DFT results

DFT (r2SCAN) predicts that Hf2Zr2CuAu (space group P4/mmm) has a crystallographic density D_x of 11.17 g/cm3, a ΔE vs. competing phases of 5 meV atom⁻¹, an E_coh per atom of 5.54 eV per atom and a DOS at E_F of 0.54 per eV per atom.
DFT (r2SCAN) gives the (100) facet of Cs2LuGaO4 (space group I-4) a VBM depth below vacuum of 3.35 eV.
r2SCAN+rVV10 predicts that BaCaHgSb2 (space group Cmc21) has a shear modulus G of 17 GPa and an elastic modulus of 44 GPa.
hybrid DFT (HSE06) predicts that Cu7MgGe8O24 (space group P2/m) has a computed direct band gap of 3.94 eV.
DFT (r2SCAN) predicts that Pd7S8 (space group P-4) has a ΔH_f of -0.32 eV per atom.
DFT (r2SCAN) gives Ti3Sn11O7 (space group P21) a cell volume per atom of 23.4 A^3/atom.
DFT (PBEsol) gives HfZrGa6 (space group I4mm) a net magnetization of 0.00 μB per atom.
DFT (r2SCAN) predicts that La3Mg2Sb3O14 (space group R-3m) has a net magnetization of 0.00 μB per atom.